Crystal, System, Functional, Remark, Result
intermediate in the aqueous oxidation of the Si-C bond of SiF3-CH3 (a cluster model of a low-k organosilicate) by H2O2, "3 further explicit waters, etchant at 1 mol/L, multistep oxidation; at this point: adduct", B3LYP-D4/C-PCM, -, interatomic distance r(Si-C) for the bond to the departing group 1.863 Å; Si–O bond distance (new bond) 1.846 Å; ∠(new ligand–central atom–leaving group) 89 degrees
transition state of the gas-phase ligand exchange Ru(C2H5)Cp(CO)2 + SiH2Cl2 → RuHCp(CO)2 + SiHCl2CH2CH3, via the spin-singlet route, ωB97X-D3(BJ), -, d(Si–C) of the forming bond 2.14 Å; Mayer bond index for the forming Si-C bond 0.60
prereaction complex for the ligand exchange SiH(CH3)3(g) + AlCl3(g) → SiHCl(CH3)2(g) + Al(CH3)Cl2(g), singlet state, ωB97X-D3(BJ), -, length of the Si–C bond that is cleaved in the reaction 1.85 Å; Si-C Mayer bond order (bond broken by the reaction) 1.17; length of the Al–Cl bond that is cleaved in the reaction 2.10 Å; Al-Cl Mayer bond order (bond broken by the reaction) 1.14; r(Si–Cl) for the bond made in the reaction 3.64 Å; bond order (Mayer) of the Si–Cl bond formed on going from reactants to products 0.03
intermediate in the aqueous cleavage of the Si-C bond of Si(OH)3-CH3 (a cluster model of a low-k organosilicate) by water (helped by NH3), "3 further explicit waters, etchant at 1 mol/L, associative path; at this point: adduct", B3LYP-D4/C-PCM, -, interatomic distance r(Si-C) for the bond to the departing group 1.886 Å
gaseous Si(nBu)Cl3⁺, "doublet, cation of: butyltrichlorosilane", ωB97X-D3(BJ), -, distance from central Si to ligand C 2.073 Å; distance from central Si to ligand Cl 1.988 Å; narrowest C–Si–Cl angle 101 degrees; max. bond angle C-Si-Cl 105 degrees; min ∠Cl-Si-Cl 114 degrees; θ_max(Cl–Si–Cl) 115 degrees
"first transition state in the aqueous cleavage of the Si-C bond of Si(OH)3-CH=CH2 (a cluster model of a low-k film, as made or after a plasma) by acid hydrolysis with H3O⁺", "3 further explicit waters, etchant at 1 mol/L, direct path with no adduct; at this point: H transfer", B3LYP-D4/C-PCM, -, interatomic distance r(Si-C) for the bond to the departing group 1.941 Å; magnitude of the imaginary wavenumber 514 cm⁻¹
gaseous Si(iBu)F3⁻, "doublet, anion of: trifluoro(isobutyl)silane", ωB97X-D3(BJ), the ion is at best metastable, distance from central Si to ligand C 1.911 Å; shortest distance from the central silicon atom to a ligand fluorine atom 1.656 Å; longest Si–F distance from the central atom to a ligand 1.708 Å; narrowest C–Si–F angle 94 degrees; max. bond angle C-Si-F 106 degrees; min ∠F-Si-F 93 degrees
first transition state in the aqueous cleavage of the Si-C bond of SiF3-CH2SiH3 (a cluster model of SiC or SiCO) by HF, "3 further explicit waters, etchant at 1 mol/L, associative path; at this point: Si-F forms and H transfer", B3LYP-D4/C-PCM, -, interatomic distance r(Si-C) for the bond to the departing group 1.830 Å; magnitude of the imaginary wavenumber 213 cm⁻¹; incipient Si–F bond length 2.340 Å; forming bond–leaving group bond angle 83 degrees
gaseous SiMe3(nBu), name: butyltrimethylsilane, ωB97X-D3(BJ), -, distance from central Si to ligand C 1.879 Å; min ∠C-Si-C 109 degrees; θ_max(C–Si–C) 110 degrees
gaseous SiMe(NCO)⁺, "doublet, cation of: (isocyanato)(methyl)silicon", ωB97X-D3(BJ), -, distance from central Si to ligand C 1.850 Å; d(Si–N) 1.638 Å; C–Si–N angle 116 degrees
gaseous Si(iPr)Cl2⁺, "singlet, cation of: dichloro(isopropyl)silicon", ωB97X-D3(BJ), -, distance from central Si to ligand C 1.834 Å; distance from central Si to ligand Cl 1.961 Å; C–Si–Cl angle 122 degrees; angle Cl-Si-Cl 116 degrees
gaseous SiMe(SH), name: methyl(sulfanyl)silicon, ωB97X-D3(BJ), -, d(Si–C) 1.898 Å; d(Si–S) 2.123 Å; C–Si–S angle 96 degrees
gaseous SiMe2(SiH3), name: dimethyl(silyl)silicon, ωB97X-D3(BJ), -, distance from central Si to ligand C 1.881 Å; R_Si–Si 2.321 Å; C-Si-C angle (at the central atom) 110 degrees; C-Si-Si angle (at the central atom) 113 degrees
transition state of the gas-phase reaction Hf(CH3O)(MeCp)2(CH3) + cyclo[NHSiH2NHSiH2] → Hf(NHSiH2NHSiH2CH3)(CH3O)(MeCp)2, singlet path; second reactant: a molecular model of a silazane ring of two Si; surface modeled: silicon nitride, ωB97X-D3(BJ), -, d(Si–C) of the forming bond 2.31 Å; Mayer bond index for the forming Si-C bond 0.52
the second transition state in the aqueous cleavage of the Si-C bond of SiF3-CH3 (a cluster model of a low-k organosilicate) by F⁻, "1 further explicit water, etchant at 1 mol/L, associative path; at this point: Si-O forms", B3LYP-D4/C-PCM, the vibrations don't confirm a saddle, interatomic distance r(Si-C) for the bond to the departing group 1.894 Å; magnitude of the imaginary wavenumber 28 cm⁻¹; incipient Si–O bond length 2.434 Å; forming bond–leaving group bond angle 86 degrees
gaseous SiMe(OEt)⁺, "doublet, cation of: ethoxo(methyl)silicon", ωB97X-D3(BJ), -, distance from central Si to ligand C 1.853 Å; d(Si–O) 1.567 Å; C–Si–O angle 115 degrees